Calculated properties

At the HSE06-D3(BJ)//r2SCAN+rVV10 with a ωB97M-V cluster correction level, the etch step (*N)ZrF3 + HF(g) → *NH + ZrF4(g) (HF breaking the last Zr-N back bond; once the site has reacted with 2 HF; Zr in place of the reacting Si atom; the site also has a dative bond to *NH2) on β-Si3N4(0001) slab capped with 6.0 NH2/nm² and 6.0 NH/nm² (1.50 nm² supercell) (remark: r2SCAN+rVV10 missed its lab check on barriers; a lower adsorbed state, with the proton already passed, may exist) shows an activation barrier (from the adsorbed state) of 1.02 eV.
According to PBE0-D3(BJ), gaseous VCl has a V-Cl distance (centre to ligand) of 2.205 Å, an intrinsic atomic orbital charge on the central V of 0.55 e and a Bader charge on the central V of 0.69 e.
According to ωB97M-V//ωB97X-D3(BJ), the gas-phase dissociative ionization e⁻ + Ni(CO)2(thf) → Ni(CO)2 + THF⁺ + 2 e⁻ (thf: tetrahydrofuran) (remark: not checked against measurements) has a thermochemical threshold energy at 0 K of 9.94 eV.
At the DD-r2SCAN level, potassium at an interstitial site (K_i) in low quartz (SiO2) (most stable configuration of each charge state) (remark: a doubtful state; not checked against measurements) shows a transition level above valence band (+1/-1) of 8.54 eV.
According to RPBE//r2SCAN+rVV10, the reaction H2O(g) → O(surface) + H2(g) on 4H-SiC(0001), with one H on each top Si atom, after adsorbing 1.0 O per nm² (surface unit cell of 0.98 nm²) (remark: r2SCAN+rVV10 missed its lab check on metals; on the hexagonally stacked one of this polytype's two terraces) has a mean reaction energy (from zero up to this coverage) of -0.61 eV.
According to r2SCAN+rVV10, the band of the Mo-Cl stretch of Cl bonded to Mo (mixed with the motion of the slab's own bonds; one mode per cell) at the reacting site after the step Si-H* + MoO2Cl2 → Si-MoO2Cl* + HCl on Si(110) with a full monolayer of H in on-top sites (1.3 nm² supercell) (remark: the product may have lower forms) has a mean length of the stretching bonds of 2.261 Å, a Cartesian force constant between the bond's two atoms (along the bond) of 16.0 eV/Å² and a share of the named motion in the band of 42 %.
According to rev-vdW-DF2, the dissociation of adsorbed CHNH2 into adsorbed CHNH and H on Ni/Si-terminated NiSi(010) (b < a < c setting) (remark: not checked against measurements) has a reaction energy (each species adsorbed separately) of -0.16 eV.
At the r2SCAN+rVV10//rev-vdW-DF2 level, the reaction Si2* → 2 Si* on Si-terminated NiSi2(111) (remark: not checked against measurements; an adsorbate's atoms are at most weakly bonded to each other) shows a reaction energy (each species adsorbed separately) of -0.85 eV.
According to transition-state theory on r2SCAN+rVV10, the reaction MoO2Cl2 → MoOCl2* + O* at a full inhibitor layer of pyridine (bound by pyridine → C5H4N* + H*; 3.8 per nm²) on clean (001) surface of C54-type TiSi2 (10 Pa gas pressure, 1.57 nm² cell) (remark: not checked against measurements; a lower path may exist; from a constrained structure, not a true saddle; the adsorbed precursor is ionized, so this holds only at about one per cell; the rate leaves out the wait in a deeper state, so may be far too fast; the slab has a lower form; the top may be a constrained point on the way into the layer; with estimated vibrations) has a Arrhenius activation energy of the reaction from the adsorbed state (400 °C) of 0.27 eV, a log10 of the prefactor of the reaction from the adsorbed state in s⁻¹ (400 °C) of 12.2, a log10 of the rate constant of the reaction from the adsorbed state in s⁻¹ (400 °C) of 10.2 and a log10 of the forward rate per site in s⁻¹, ignoring the reverse reaction (400 °C) of 4.2.
According to PBE0-D3(BJ)//ωB97X-D3(BJ), the gas-phase dissociative ionization e⁻ + B(OMe)2 → B(OMe)⁺ + OCH3 + 2 e⁻ (remark: not checked against measurements) has a thermochemical threshold energy at 0 K of 12.54 eV.
According to PBEsol on r2SCAN+rVV10 geometries, an unsupported (100) nanosheet comprising 6 cationic layers of orthorhombic Pca21-ZrO2 (polar axis c, 1×2 cell, bare, doped with 1 Al for Zr and 1 interstitial H per 51 Å² cell, dopants in the middle layers) (remark: not checked against measurements; the doped film is only metastable) has a solution energy (taking up corundum and H2O and giving off monoclinic ZrO2) of 0.528 eV per Al and a magnitude of the change on doping in the vacuum-level step of 0.07 eV.
At the B2GP-PLYP-D3(BJ)//ωB97X-D3(BJ) level, the gas-phase dissociative electron attachment e⁻ + IrCp(CO)(PMe3) → IrCp(CO)⁻ + PMe3 (remark: not checked against measurements) shows a thermochemical threshold energy at 0 K of 1.72 eV.